Computed values

BuNH2 adsorbed on β-Si3N4(0001) with 6.0 NH2 and 6.0 NH per nm², non-dissociative adsorption, θ = 0.67 nm⁻² | r2SCAN+rVV10 | smallest interatomic distance between non-bonded adsorbate H and surface N atoms: 2.48 Å